According to binary-encounter-Bethe (BEB) theory on G0W0 levels//ωB97X-D3(BJ), gaseous Ti(MeCp)H3 (name: trihydrido(methylcyclopentadienyl)titanium) (remark: not checked against measurements) has a kiz (Maxwellian, Te = 2 eV) of 6.5e-16 m³/s, a kiz (Maxwellian, Te = 3 eV) of 4.9e-15 m³/s, a kiz (Maxwellian, Te = 5 eV) of 3e-14 m³/s and a kiz (Maxwellian, Te = 10 eV) of 1.5e-13 m³/s.

At the binary-encounter-Bethe (BEB) theory on Hartree-Fock orbitals with an ωB97M-V threshold level, gaseous W(O)Me2 (name: dimethyloxotungsten) (remark: not checked against measurements; a ground state's spin is unsure) shows a kiz (Maxwellian, Te = 2 eV) of 3e-16 m³/s, a kiz (Maxwellian, Te = 3 eV) of 2.3e-15 m³/s and a kiz (Maxwellian, Te = 5 eV) of 1.5e-14 m³/s.

According to binary-encounter-Bethe (BEB) theory on G0W0 levels//ωB97X-D3(BJ), gaseous GeF4(NHMe2) (name: (dimethylamine)tetrafluorogermanium) (remark: not checked against measurements) has a kiz (Maxwellian, Te = 2 eV) of 6.4e-17 m³/s, a kiz (Maxwellian, Te = 3 eV) of 9.5e-16 m³/s, a kiz (Maxwellian, Te = 5 eV) of 9.8e-15 m³/s and a kiz (Maxwellian, Te = 10 eV) of 7.2e-14 m³/s.

According to binary-encounter-Bethe (BEB) theory on G0W0 levels//ωB97X-D3(BJ), gaseous TaH2 (name: tantalum dihydride) (remark: not checked against measurements; a ground state's spin is unsure) has a kiz (Maxwellian, Te = 2 eV) of 9.9e-16 m³/s, a kiz (Maxwellian, Te = 3 eV) of 5.2e-15 m³/s, a kiz (Maxwellian, Te = 5 eV) of 2.3e-14 m³/s and a kiz (Maxwellian, Te = 10 eV) of 8.3e-14 m³/s.

At the binary-encounter-Bethe (BEB) theory on G0W0 levels//ωB97X-D3(BJ) level, gaseous CuCl(NMe3) (name: chloro(trimethylamine)copper) (remark: not checked against measurements) shows a kiz (Maxwellian, Te = 2 eV) of 5.2e-16 m³/s, a kiz (Maxwellian, Te = 3 eV) of 3.7e-15 m³/s, a kiz (Maxwellian, Te = 5 eV) of 2.2e-14 m³/s and a kiz (Maxwellian, Te = 10 eV) of 1.1e-13 m³/s.

At the binary-encounter-Bethe (BEB) theory on G0W0 levels//ωB97X-D3(BJ) level, gaseous BaI (name: barium monoiodide) (remark: not checked against measurements; too low, as an outer core shell is left out) shows a kiz (Maxwellian, Te = 2 eV) of 6.2e-15 m³/s, a kiz (Maxwellian, Te = 3 eV) of 2.1e-14 m³/s, a kiz (Maxwellian, Te = 5 eV) of 6.5e-14 m³/s and a kiz (Maxwellian, Te = 10 eV) of 1.8e-13 m³/s.

According to binary-encounter-Bethe (BEB) theory on G0W0 levels//ωB97X-D3(BJ), gaseous MoO2H(iPr-amd) (name: (N,N'-diisopropylacetamidinato)hydridodioxomolybdenum) (remark: not checked against measurements) has a kiz (Maxwellian, Te = 2 eV) of 6.7e-16 m³/s, a kiz (Maxwellian, Te = 3 eV) of 5.8e-15 m³/s, a kiz (Maxwellian, Te = 5 eV) of 4.1e-14 m³/s and a kiz (Maxwellian, Te = 10 eV) of 2.2e-13 m³/s.

At the binary-encounter-Bethe (BEB) theory on G0W0 levels//ωB97X-D3(BJ) level, gaseous SnMeCl2 (name: dichloro(methyl)tin) (remark: not checked against measurements) shows a kiz (Maxwellian, Te = 2 eV) of 4e-16 m³/s, a kiz (Maxwellian, Te = 3 eV) of 3.3e-15 m³/s, a kiz (Maxwellian, Te = 5 eV) of 2.2e-14 m³/s and a kiz (Maxwellian, Te = 10 eV) of 1.1e-13 m³/s.

At the binary-encounter-Bethe (BEB) theory on G0W0 levels//ωB97X-D3(BJ) level, gaseous ScH(NEtMe)2 (name: bis(ethylmethylamido)hydridoscandium) (remark: not checked against measurements) shows a kiz (Maxwellian, Te = 2 eV) of 1.2e-15 m³/s, a kiz (Maxwellian, Te = 3 eV) of 7.7e-15 m³/s, a kiz (Maxwellian, Te = 5 eV) of 4.4e-14 m³/s and a kiz (Maxwellian, Te = 10 eV) of 2.1e-13 m³/s.

According to binary-encounter-Bethe (BEB) theory on G0W0 levels//ωB97X-D3(BJ), gaseous Zr(SiH3)(NMe2)3 (name: tris(dimethylamido)(silyl)zirconium) (remark: not checked against measurements) has a kiz (Maxwellian, Te = 2 eV) of 1.7e-15 m³/s, a kiz (Maxwellian, Te = 3 eV) of 1.1e-14 m³/s, a kiz (Maxwellian, Te = 5 eV) of 6.1e-14 m³/s and a kiz (Maxwellian, Te = 10 eV) of 2.8e-13 m³/s.

According to binary-encounter-Bethe (BEB) theory on Hartree-Fock orbitals with an ωB97M-V threshold, gaseous TiCp(OH)2 (name: (cyclopentadienyl)dihydroxotitanium) (remark: not checked against measurements) has a kiz (Maxwellian, Te = 2 eV) of 6e-16 m³/s, a kiz (Maxwellian, Te = 3 eV) of 4e-15 m³/s and a kiz (Maxwellian, Te = 5 eV) of 2.3e-14 m³/s.

At the binary-encounter-Bethe (BEB) theory on G0W0 levels//ωB97X-D3(BJ) level, gaseous ZrCp(NH2)3 (name: triamido(cyclopentadienyl)zirconium) (remark: not checked against measurements) shows a kiz (Maxwellian, Te = 2 eV) of 1.2e-15 m³/s, a kiz (Maxwellian, Te = 3 eV) of 7.9e-15 m³/s, a kiz (Maxwellian, Te = 5 eV) of 4.4e-14 m³/s and a kiz (Maxwellian, Te = 10 eV) of 2e-13 m³/s.

According to binary-encounter-Bethe (BEB) theory on G0W0 levels//ωB97X-D3(BJ), gaseous Ti(MeCp)F3 (name: trifluoro(methylcyclopentadienyl)titanium) (remark: not checked against measurements) has a kiz (Maxwellian, Te = 2 eV) of 3.1e-16 m³/s, a kiz (Maxwellian, Te = 3 eV) of 2.8e-15 m³/s, a kiz (Maxwellian, Te = 5 eV) of 2e-14 m³/s and a kiz (Maxwellian, Te = 10 eV) of 1.2e-13 m³/s.

According to binary-encounter-Bethe (BEB) theory on G0W0 levels//ωB97X-D3(BJ), gaseous Al(vinyl) (name: vinylaluminium) (remark: not checked against measurements) has a kiz (Maxwellian, Te = 2 eV) of 7.6e-16 m³/s, a kiz (Maxwellian, Te = 3 eV) of 4.3e-15 m³/s, a kiz (Maxwellian, Te = 5 eV) of 2.1e-14 m³/s and a kiz (Maxwellian, Te = 10 eV) of 8.4e-14 m³/s.

At the binary-encounter-Bethe (BEB) theory on G0W0 levels//ωB97X-D3(BJ) level, gaseous Co(CO)2(NO)(SMe2) (name: dicarbonyl(dimethyl sulfide)(nitrosyl)cobalt) (remark: not checked against measurements; spin-contaminated) shows a kiz (Maxwellian, Te = 2 eV) of 8.2e-16 m³/s, a kiz (Maxwellian, Te = 3 eV) of 5.1e-15 m³/s, a kiz (Maxwellian, Te = 5 eV) of 2.9e-14 m³/s and a kiz (Maxwellian, Te = 10 eV) of 1.5e-13 m³/s.

At the binary-encounter-Bethe (BEB) theory on Hartree-Fock orbitals with an ωB97M-V threshold level, gaseous V(iPr)Cl3 (name: trichloro(isopropyl)vanadium) (remark: not checked against measurements; its ionization threshold is unsure) shows a kiz (Maxwellian, Te = 2 eV) of 3.1e-16 m³/s, a kiz (Maxwellian, Te = 3 eV) of 2.9e-15 m³/s, a kiz (Maxwellian, Te = 5 eV) of 2.2e-14 m³/s and a kiz (Maxwellian, Te = 10 eV) of 1.2e-13 m³/s.